formula, space group, system, functional, remark, result
"HCl-induced rupture of the Zn–O bond of Zn(OH)(H2O)2–OGa(OH)2(H2O) in aqueous medium (cluster representing an oxide of In, Ga, Zn or Sn, like IGZO or ITO)", -, "microsolvated by 3 additional H2O, c(preassociated etchant) = 1 mol/L, entering ligand first adds to the metal center", ωB97M-V/SMD//B3LYP-D4, "this method missed its lab check; the metal has fewer neighbors than in many solids, so may react far more easily than its film; the metal may hold too few waters; ωB97M-V's barriers on metals are below measured ones; forms with a further bridge, which can be much lower, were left out", "effective activation Gibbs energy at 25 °C (maximum rise above the lowest preceding minimum, reactants included) 18.7 kJ mol⁻¹; log₁₀(k_TST/s⁻¹) per bond (25 °C, [preassociated etchant] = 1 M) 9.5"
"ZrCl4 adsorbed on Si(111), with one H on each top Si atom", -, "coverage 0.87 per nm², intact", r2SCAN+rVV10, not checked against measurements, adsorbate binding energy Eb (more negative = stronger binding) -0.36 eV
SiH4* + Cl* → SiH3* + HCl* over Mo(110) at an Cl precoverage of 5.3 per nm², -, periodic surface cell of 1.12 square nanometres, optB88-vdW//rev-vdW-DF2, "not checked against measurements; the layer rearranges into a higher form than its reference, and a lower one may exist; it may split as it lands; an adsorbed state may be short-lived", "surface reaction energy ΔE, each adsorbate in its own cell 1.39 eV"
elementary step CHCCHCCCH* + O* → CHCCCHCC* + OH* on Ru(10-11), -, -, r2SCAN+rVV10//rev-vdW-DF2, the same calculation in rev-vdW-DF2 missed its lab check, barrier height from the separately adsorbed reactants 1.67 eV
two-atom system of uncharged Fe and In in free space, -, lowest-energy spin-unrestricted solution found, scalar-relativistic LDA, unlike r2SCAN's, net number of unpaired electrons at 1.1 Å 1
the aqueous equilibrium [WO3F(OH)]²⁻ + HF ⇌ [WO2F2(OH)2]²⁻, -, -, LC-ωPBE-D3(BJ)/SMD//B3LYP-D4 with no outer waters, "not checked against measurements, and ωB97M-V/SMD's mean absolute error on binding constants is 8.1 log units", log10(Keq) at T = 25 °C 8.9
CO2 adsorbed on Ni/Si-terminated NiSi(111), -, -, RPBE//rev-vdW-DF2, the same calculation in rev-vdW-DF2 missed its lab check, "adsorption energy ΔE_ads (exothermic negative) -0.30 eV; formation energy relative to H2O(g), CH4(g) and H2(g) 1.72 eV"
"slab model of the orthorhombic Pca21 HfO2 (011) surface (free-standing, 8 cation layers)", -, "polar axis c, with 1 × (O²⁻ added on the positive face and O²⁻ taken off on the negative face) per 37 Å² cell", LDA on r2SCAN+rVV10 geometries, not checked against measurements, total energy of the corresponding bulk phase relative to the bulk m-phase (P21/c) 48.6 meV per cation
"Cl-covered Si(001)-2×1, with one Ge atom just under the site", -, "reaction H2(g) + Cl* → H* + HCl(g) (exchange with a surface group; the two bonds swap partners) at a surface Si atom, 2.36 nm² cell", rev-vdW-DF2//r2SCAN+rVV10, not checked against measurements, "E_ads before reaction (negative = bound) -0.04 eV; reaction energy from separated reactants to separated products 0.78 eV; product-complex energy relative to the separated reactants (products adsorbed, not yet desorbed) 0.63 eV; E_des (product) 0.15 eV"
In–N bond cleavage in In(OH)F(H2O)-NHIn(OH)2(H2O) (a cluster model of InN) by HCl in aqueous solution, -, "microsolvated by 3 additional H2O, c(preassociated etchant) = 1 mol/L, entering ligand first adds to the metal center", ωB97M-V/SMD//B3LYP-D4, "this method missed its lab check; the metal has fewer neighbors than in many solids, so may react far more easily than its film; the metal may hold too few waters; ωB97M-V's barriers on metals are below measured ones; forms with a further bridge, which can be much lower, were left out", "gas-phase electronic energy term in the Gibbs free energy barrier ΔG‡ at 25 °C 66.0 kJ mol⁻¹; continuum solvation term of the activation Gibbs energy ΔG‡ at 25 °C 3.4 kJ mol⁻¹; ZPE part of the Gibbs barrier (25 °C) -1.3 kJ mol⁻¹; thermal enthalpy part of the Gibbs energy barrier at 25 °C -1.3 kJ mol⁻¹; ΔG‡ − ΔH‡ at 25 °C (entropic term, −TΔS‡) 2.4 kJ mol⁻¹"
an extra Li atom in amorphous ZnSnO3, -, "charge +1, mean over cells' lowest sites", DFT (r2SCAN), a learned potential made the glass, Li Bader charge 0.91 e; net spin magnetization 0 Bohr magnetons
second transition state in the aqueous cleavage of the Si-Si bond of SiH2(OH)-SiH3 (a cluster model of silicon) by HF, -, "3 further explicit waters, etchant at 1 mol/L, associative path; at this point: Si-Si breaks", ωB97M-V/SMD//B3LYP-D4, -, bond order (Wiberg) of the Si–Si linkage to the departing fragment 0.10; IAO charge on the central Si atom 1.43 e; intrinsic atomic orbital (IAO) charge of the departing silicon -0.28 e
gaseous FeBr2, -, name: iron dibromide, ωB97M-V//ωB97X-D3(BJ), -, Fe 3d AO contribution to the ionized MO (vertical ionization) 100 %; rms radius of the hole orbital for vertical ionization 0.7 Å
"SiO2(101) (α-cristobalite, 4.9 single silanols/nm²)", -, "band of the Hf-O stretch of O bonded to Hf and Si (mixed with the O-Si stretch of SiH3 bonded to O; one mode per cell) at the reacting site after the step Hf-O-H* + SiH3(NiPr2) → Hf-O-SiH3* + HNiPr2 (earlier: HfCl4 binds at O-H and loses Cl as HCl, then H2O replaces the grafted group's Cl with OH, releasing HCl (three times)), slab model with a cell area of 1.6 nm²", DFT (PBEsol), the product may have lower forms, avg. bond length (stretching bonds) 1.927 Å
Ir + Ir system (two neutral atoms in free space), -, "lowest-energy state found, zero impact parameter, as a function of c.m. collision energy", scalar-relativistic Hartree-Fock, not checked against measurements, minimum internuclear distance at a collision energy of 1000 eV 0.775 Å; minimum internuclear distance at a collision energy of 3000 eV 0.587 Å
"thermal ALD of Ir on Ir(111) using sequential pulses of Ir(Me-amd)(CO)2, O2 and H2", -, "doses: 10 Pa for 2 s then 100 Pa for 10 s then 100 Pa for 10 s, with 5 s purges, Me-amd: N,N'-dimethylacetamidinate", a mean-field microkinetic model on rev-vdW-DF2 (worse than guessing on published processes), "this model missed its lab check; the model has no sink for the precursor's carbon, so any that stays limits growth; by-products leave only because the model's crowding weakens their binding; unlimited, CVD-like growth from an endless supply of gas, with solid C favoured; the outcome rests on a by-product's vapour pressure, which is very unsure", net per-cycle Ir growth at 400 °C 170 atoms/nm²
SiF3 adsorbed on Ru/Si-terminated CsCl-type RuSi(110), -, -, optB88-vdW//rev-vdW-DF2, the same calculation in rev-vdW-DF2 missed its lab check, "formation energy relative to HF(g), SiH4(g) and H2(g) -5.01 eV"
Ga vacancy near the interface of amorphous Al2O3 on amorphous InGaZnO4, -, at a depth of 0.4 Å in amorphous InGaZnO4 from interface 1, hybrid DFT (HSE06), one site in one model; a metastable level; this method missed its lab check, Fermi level above the amorphous InGaZnO4 VBM at which charge states -2 and -3 have equal formation energy 1.37 eV
bare TiN(100), -, "reaction H2 → H* + H* (with one H going to the surface's N), 1.16 nm² cell", RPBE//r2SCAN+rVV10, r2SCAN+rVV10 missed its lab check on barriers; its electronic state is in doubt, Ea from the adsorbed state 0.94 eV
amorphous Ta36Si14N50 with one added Zn atom, -, "relaxed from the largest voids, site-averaged", PBEsol on r2SCAN geometries, not checked against measurements; a learned potential made the glass; the glass settled further at some sites, heat of solution relative to bulk Zn 0.58 eV
ZrB2, P6/mmm, "Co diffusion via vacancies, substitutional on the Zr site, paired with V_Zr", optB86b-vdW on r2SCAN geometries, not checked against measurements; may not be converged with the cell's size, "Eb(solute–vacancy), with Eb > 0 for attraction 0.08 eV"
"amorphous multicomponent oxide with In, Ga and Zn cations in a mole ratio of 2:1:2", -, "O atom (bonded to 1 In and 3 Zn; 3.07 Å from the defect) at an O vacancy holding one H (charge -1; as H on metal; the missing O was bonded to 1 In, 1 Ga and 2 Zn; nearest metals Ga at 1.5 Å, In at 1.9 Å, Zn at 2.2 Å, In at 3.0 Å and In at 3.6 Å)", HSE06 on r2SCAN geometries, "such values missed their lab check; a learned potential made the glass; metals trap two of the electrons, and in HSE06 such forms are almost never as stable as charge +1", C_Q (e²qQ/h) of ¹⁷O -1.66 MHz
"β-Si3N4(0001) (6.0 NH2/nm², 6.0 NH/nm²)", -, "Hf atom (in ClH7HfN3Si; bonded to 3 N, and to 4 N of the surface) of the adsorbed product of the step Hf-N-H* + SiH2Cl2 → Hf-N-SiH2Cl* + HCl (earlier: HfCl4 binds at N-H and loses Cl as HCl, then NH3 replaces the grafted group's Cl with NH2, releasing HCl (three times)), adsorbed at a surface density of 0.67 × 10¹⁴ per cm²", HSE06 ΔSCF on r2SCAN+rVV10 geometries, "its lab check passed, but had no case like this; its calibration, in a metal, may not carry over; the product may have lower forms; less sure for a transition metal in a compound", "Hf 4f7/2 binding energy (referenced to the vacuum level of the adsorbate-free surface, calibrated to one measured line) 19.29 eV"
O interstitial in 2:1:3 (In:Ga:Zn) amorphous In-Ga-Zn oxide, -, "at a site where it rests at charge 0 as a peroxide ion, with O bonded to Zn at 1.90 Å, Zn at 2.05 Å, and O bonded to Zn at 2.08 Å, Zn at 2.12 Å, In at 2.14 Å", hybrid DFT (HSE06), "a learned potential made the glass; not checked against measurements, and a related check on crystals missed; a single hole may be bound too weakly; one site in one model", (1-/0) level's depth below the conduction band minimum 0.81 eV; (2-/1-) level's depth below the conduction band minimum 1.15 eV; (1-/0) level relative to the valence band maximum 1.46 eV; (2-/1-) level relative to the valence band maximum 1.12 eV